Simulation summary

formula; symmetry; case; method; remark; result
a-Al2O3 (7.2 OH/nm²); -; "reaction O-H* + Mo(NtBu)2(NMe2)2 → O-Mo(NtBu)2(NMe2)* + HNMe2 (Mo(NtBu)2(NMe2)2 = bis(tert-butylimido)bis(dimethylamido)molybdenum) at a full inhibitor layer of (dimethylamino)trimethylsilane (bound by SiMe3(NMe2) + H* → SiC3H9* + C2H7N; 2.7 per nm²), less one molecule per cell,, 1.11 nm² cell, gas at 10 Pa"; transition-state theory on r²SCAN+rVV10; "not checked against measurements; a surface atom is drawn up, over an unknown barrier; from a constrained structure, not a true saddle; one patch of a glass that a learned potential made; the slab has a lower form; the true top may be higher; with estimated vibrations"; log10 of the reverse rate constant in s⁻¹ (250 °C) 8.0
aluminum nitride; F-43m, cubic; shifted (110) APB, after sliding sideways from the ideal structure; HSE06 on r²SCAN geometries; not checked against measurements; fault energy 1113 mJ/m²
monoclinic (P21/c) HfO2; -; clamped to the polar phase's (111) plane at -3% biaxial strain, in its own lowest orientation; r²SCAN+rVV10; "not checked against measurements; the monoclinic phase is strongly distorted"; energy relative to the polar Pca21 film -11.6 meV per formula unit
isolated F⁰–Se⁰ atom pair; -; lowest electronic state found, relative to the separate atoms; scalar-relativistic CCSD(T); not checked against measurements; "interaction energy (0.45 Å apart) 847.5 eV; interaction energy (0.5 Å apart) 623.8 eV; interaction energy (0.6 Å apart) 360.9 eV; interaction energy (0.7 Å apart) 216.4 eV; interaction energy (0.8 Å apart) 126.0 eV; interaction energy (0.9 Å apart) 71.14 eV"
tetragonal P42/nmc phase of ZrO2 with Gd (12.5% of cation sites) and Ge (6.25% of cation sites), charge-balanced by vacancies on 3.12% of the O sublattice; -; stress-free, one quasi-random Zr26Gd4Ge2O62 cell; r²SCAN+rVV10; the tetragonal cell is distorted, and is tetragonal only on average; "mean Born effective charge of Gd 4.04 e; mean Born effective charge of Zr 5.36 e; mean Born effective charge of Ge 3.88 e; mean Born effective charge of O -2.63 e"
gaseous N,N'-diisopropylacetamidine (HiPr-amd); -; N atom (bonded to H and 2 C), isolated molecule; r²SCAN ΔSCF on r²SCAN+rVV10 geometries; -; "core-level N 1s binding energy (from the vacuum level, calibrated to one measured line) 404.71 eV; core-level N 1s binding-energy shift (relative to N bonded to 3 H in gaseous NH3) -0.81 eV; initial-state part of the N 1s shift (relative to N bonded to 3 H in gaseous NH3) 0.84 eV; final-state (screening) part of the N 1s shift (relative to N bonded to 3 H in gaseous NH3) -1.65 eV"
clean rhodium (111) surface; -; ordered monolayer of the thiol C8H18S (R-SH → RS* + ½ H2, R = octyl), 5.36 molecules per nm², 1 per cell; rev-vdW-DF2; -; "number of gauche bonds in the tails 0 per cell; mean number of bonds to the surface 3 per molecule; mean bond length from the molecule's S to the surface's Rh 2.45 Å"
antiparallel bilayer of WSi2N4 on MoSi2N4 in AbBcBbA CbBaBbC stacking; -; sites lettered from the bottom, anions in capitals, strained to a common lattice; optB86b-vdW; "not checked against measurements; sensitive to the choice of valence shells"; "energy relative to AbBcBbA BaAcAaB stacking 38.40 meV per unit cell; interlayer spacing between the facing atomic planes 3.111 Å"
the gas-phase reaction MoOF4 + Si(NH2)(OSiH3)3 → Mo(OSi(OSiH3)3)(NH2)F4; -; "second reactant: a molecular model of an amino group on oxide; surface modeled: silicon oxynitride"; ωB97M-V//ωB97X-D3(BJ); -; "Eckart tunneling factor at the highest transition state (100 °C) 1.1; Eckart tunneling factor at the highest transition state (200 °C) 1; Eckart tunneling factor at the highest transition state (300 °C) 1; Eckart tunneling factor at the highest transition state (400 °C) 1"
gas-phase reaction SiMe3(NHEt) → SiMe3(NH2) + C2H4; -; -; PBE0-D3(BJ); not checked against measurements; "reaction enthalpy at 298 K 80.0 kJ/mol; reaction entropy at 298 K and 1 bar 157 J/(mol K)"
the gas-phase ligand exchange TaCl5 + SiH(CH3)3 → TaHCl4 + SiCl(CH3)3; -; -; transition-state theory with Eckart tunneling on ωB97M-V//ωB97X-D3(BJ); not checked against measurements; "log10 of the rate constant in cm³ molecule⁻¹ s⁻¹ (100 °C, high-pressure limit) -21.4; log10 of the rate constant in cm³ molecule⁻¹ s⁻¹ (200 °C, high-pressure limit) -20.0; log10 of the rate constant in cm³ molecule⁻¹ s⁻¹ (300 °C, high-pressure limit) -19.1; log10 of the rate constant in cm³ molecule⁻¹ s⁻¹ (400 °C, high-pressure limit) -18.4"
amorphous oxide of In and Ga in the atomic ratio 1:1; -; "O atom (bonded to 2 In and 1 Ga; 3.71 Å from the defect) at interstitial H (charge -1; as a hydroxyl; nearest metals Ga at 2.4 Å, Ga at 2.5 Å, Ga at 2.5 Å, Ga at 2.8 Å and In at 2.9 Å)"; r2SCAN meta-GGA; "such values missed their lab check; a learned potential made the glass; it may ionize in a larger cell; metals trap two of the electrons, and in HSE06 such forms are almost never as stable as charge +1; includes a lasting rearrangement of the glass"; "quadrupole coupling C_Q of ¹⁷O 5.48 MHz; field-gradient asymmetry η 0.39"
Cl-transfer step from adsorbed ZnCl2 to the Co(0001) surface, ZnCl2* → ZnCl* + Cl*; -; -; optB88-vdW//rev-vdW-DF2; this method puts whole depositions too far uphill; reaction energy (each species adsorbed separately) -0.61 eV
ZrCp(NMe2)3 adsorbed on bare amorphous InGaZnO4; -; coverage 0.86 per nm², intact; HSE06-D3//r²SCAN+rVV10; "not checked against measurements; one small patch, and a learned potential made the glass; at best metastable, as a reacted form is lower in r2SCAN+rVV10"; adsorption energy (negative if bound) -3.61 eV
gas-phase dissociation Fe(C4H6)(CO)2⁻ → Fe(CO)2⁻ + 1,3-C4H6; -; ligand: butadiene; ωB97M-V//ωB97X-D3(BJ); "not checked against measurements; a ground state's spin is unsure; spin-contaminated"; dissociation energy at 0 K 2.53 eV
Si; Fd-3m; interstitial Co at the Lomer edge dislocation, Burgers vector 1/2⟨110⟩, line along ⟨110⟩, glide plane (001), core structure: 5/7 ring, one defect per 15.4 Å of line; HSE06 on r²SCAN geometries; "the same calculation in r2SCAN missed its lab check; the crystal between the cell's cores is strongly sheared"; "binding energy to the dislocation (positive if they attract, charge +1) 0.21 eV; binding energy to the dislocation (positive if they attract, charge 0) 0.51 eV"